compound & space group & theory & result \\
\hline
Y2ZrAg & P4/mmm & r2SCAN & average QTAIM atomic volume of Y 19.1 Å3; average QTAIM atomic volume of Zr 34.7 Å3; average QTAIM atomic volume of Ag 29.6 Å3 \\
C7H5Cl2NO & Cc, No. 9 & r2SCAN+rVV10 & average QTAIM atomic volume of C 9.2 Å3; average QTAIM atomic volume of H 5.6 Å3; average QTAIM atomic volume of O 17.8 Å3; average QTAIM atomic volume of N 13.9 Å3; average QTAIM atomic volume of Cl 30.7 Å3 \\
Sc2ZrPd4Si4 & Immm & r2SCAN & average QTAIM atomic volume of Sc 10.5 Å3; average QTAIM atomic volume of Zr 15.5 Å3; average QTAIM atomic volume of Pd 18.6 Å3; average QTAIM atomic volume of Si 16.4 Å3 \\
Pb4MgTiNb2O12 & Pmm2, No. 25 & r2SCAN & average QTAIM atomic volume of Pb 19.9 Å3; average QTAIM atomic volume of Mg 4.6 Å3; average QTAIM atomic volume of Ti 7.1 Å3; average QTAIM atomic volume of Nb 9.0 Å3; average QTAIM atomic volume of O 12.9 Å3 \\
Pr5Rh4Sn10 & P4/mbm, No. 127 & r2SCAN & average QTAIM atomic volume of Pr 22.3 Å3; average QTAIM atomic volume of Rh 22.6 Å3; average QTAIM atomic volume of Sn 26.4 Å3 \\
MgZn2SeO6 & C2/c, No. 15 & r2SCAN & average QTAIM atomic volume of Mg 4.6 Å3; average QTAIM atomic volume of Zn 10.2 Å3; average QTAIM atomic volume of Se 6.3 Å3; average QTAIM atomic volume of O 12.4 Å3 \\
LaCu2As2O4Se2 & C2/m, No. 12 & r2SCAN & average QTAIM atomic volume of La 17.9 Å3; average QTAIM atomic volume of Cu 14.0 Å3; average QTAIM atomic volume of As 17.9 Å3; average QTAIM atomic volume of O 14.9 Å3; average QTAIM atomic volume of Se 27.8 Å3 \\
Ba2AuAs2 & C2/m, No. 12 & r2SCAN+rVV10 & average QTAIM atomic volume of Ba 27.6 Å3; average QTAIM atomic volume of Au 27.6 Å3; average QTAIM atomic volume of As 32.1 Å3 \\
BaFe2AmO5 & P4/mmm, No. 123 & r2SCAN+U & average QTAIM atomic volume of Ba 22.0 Å3; average QTAIM atomic volume of Fe 9.4 Å3; average QTAIM atomic volume of Am 16.4 Å3; average QTAIM atomic volume of O 12.5 Å3 \\
ScZr2Ag & Pmma, No. 51 & r2SCAN & average QTAIM atomic volume of Sc 13.1 Å3; average QTAIM atomic volume of Zr 23.3 Å3; average QTAIM atomic volume of Ag 27.1 Å3 \\
Hg11Ga4As4Br16 & C2/m & r2SCAN+rVV10 & average QTAIM atomic volume of Hg 30.7 Å3; average QTAIM atomic volume of Ga 12.5 Å3; average QTAIM atomic volume of As 24.2 Å3; average QTAIM atomic volume of Br 38.1 Å3 \\
LiErSn & P6_3mc, No. 186 & r2SCAN & average QTAIM atomic volume of Li 3.6 Å3; average QTAIM atomic volume of Er 19.2 Å3; average QTAIM atomic volume of Sn 44.7 Å3 \\
Bi2Se2IBr & P3m1, No. 156 & r2SCAN+rVV10 & average QTAIM atomic volume of Bi 24.2 Å3; average QTAIM atomic volume of Se 35.2 Å3; average QTAIM atomic volume of I 43.4 Å3; average QTAIM atomic volume of Br 36.5 Å3 \\
K2CdPuS4 & P2/m, No. 10 & r2SCAN+rVV10 & average QTAIM atomic volume of K 20.6 Å3; average QTAIM atomic volume of Cd 17.4 Å3; average QTAIM atomic volume of Pu 18.9 Å3; average QTAIM atomic volume of S 30.7 Å3 \\
SrCaNi & P2_1/m, No. 11 & r2SCAN+rVV10 & average QTAIM atomic volume of Sr 33.2 Å3; average QTAIM atomic volume of Ca 28.4 Å3; average QTAIM atomic volume of Ni 34.3 Å3 \\
BaY3Ru & P6_3/mmc, No. 194 & r2SCAN & average QTAIM atomic volume of Ba 36.0 Å3; average QTAIM atomic volume of Y 31.6 Å3; average QTAIM atomic volume of Ru 39.0 Å3 \\
Mg2InSb2 & P-3m1 & r2SCAN+rVV10 & average QTAIM atomic volume of Mg 8.0 Å3; average QTAIM atomic volume of In 25.1 Å3; average QTAIM atomic volume of Sb 48.5 Å3 \\
MgHg2 & I4/mmm, No. 139 & r2SCAN & average QTAIM atomic volume of Mg 7.3 Å3; average QTAIM atomic volume of Hg 29.0 Å3 \\
TaNi2Ir & Amm2 & r2SCAN & average QTAIM atomic volume of Ta 12.1 Å3; average QTAIM atomic volume of Ni 11.6 Å3; average QTAIM atomic volume of Ir 17.1 Å3 \\
Ga2VBr8 & C2/m, No. 12 & r2SCAN+U+rVV10 & average QTAIM atomic volume of Ga 12.6 Å3; average QTAIM atomic volume of V 12.3 Å3; average QTAIM atomic volume of Br 36.6 Å3 \\
Tl3AlCr2Se6 & C2/m, No. 12 & r2SCAN & average QTAIM atomic volume of Tl 28.6 Å3; average QTAIM atomic volume of Al 5.8 Å3; average QTAIM atomic volume of Cr 11.1 Å3; average QTAIM atomic volume of Se 28.5 Å3 \\
CaRuPF & P4/nmm, No. 129 & r2SCAN & average QTAIM atomic volume of Ca 12.4 Å3; average QTAIM atomic volume of Ru 17.1 Å3; average QTAIM atomic volume of P 20.4 Å3; average QTAIM atomic volume of F 13.4 Å3 \\
BiP & C2/m, No. 12 & r2SCAN+rVV10 & average QTAIM atomic volume of Bi 32.5 Å3; average QTAIM atomic volume of P 23.6 Å3 \\
TaAsO4 & C2/m, No. 12 & r2SCAN+rVV10 & average QTAIM atomic volume of Ta 8.8 Å3; average QTAIM atomic volume of As 19.3 Å3; average QTAIM atomic volume of O 13.5 Å3 \\
CaVF6 & P-1, No. 2 & r2SCAN+U & average QTAIM atomic volume of Ca 12.0 Å3; average QTAIM atomic volume of V 6.4 Å3; average QTAIM atomic volume of F 16.4 Å3 \\
CsYSnBr6 & P312, No. 149 & r2SCAN+rVV10 & average QTAIM atomic volume of Cs 40.6 Å3; average QTAIM atomic volume of Y 14.9 Å3; average QTAIM atomic volume of Sn 23.6 Å3; average QTAIM atomic volume of Br 43.4 Å3 \\
Ca2MnWO6 & P21/c & r2SCAN+U & average QTAIM atomic volume of Ca 11.5 Å3; average QTAIM atomic volume of Mn 9.5 Å3; average QTAIM atomic volume of W 8.4 Å3; average QTAIM atomic volume of O 13.2 Å3 \\
BaScPt2Ga2 & P-3m1, No. 164 & r2SCAN & average QTAIM atomic volume of Ba 28.0 Å3; average QTAIM atomic volume of Sc 10.6 Å3; average QTAIM atomic volume of Pt 28.6 Å3; average QTAIM atomic volume of Ga 17.9 Å3 \\
Sr2Pd5Zn4 & Fmmm, No. 69 & r2SCAN & average QTAIM atomic volume of Sr 19.4 Å3; average QTAIM atomic volume of Pd 22.4 Å3; average QTAIM atomic volume of Zn 15.8 Å3 \\
Zr4Ni3Cu & Pmm2, No. 25 & r2SCAN & average QTAIM atomic volume of Zr 15.0 Å3; average QTAIM atomic volume of Ni 18.7 Å3; average QTAIM atomic volume of Cu 18.5 Å3 \\
Zr2AgC & Cmcm, No. 63 & r2SCAN & average QTAIM atomic volume of Zr 14.6 Å3; average QTAIM atomic volume of Ag 23.6 Å3; average QTAIM atomic volume of C 14.7 Å3 \\
Y2(CO3)2(C2O4)·2H2O & Cmcm, No. 63 & r2SCAN+rVV10 & average QTAIM atomic volume of Y 11.8 Å3; average QTAIM atomic volume of H 1.9 Å3; average QTAIM atomic volume of C 4.3 Å3; average QTAIM atomic volume of O 15.5 Å3 \\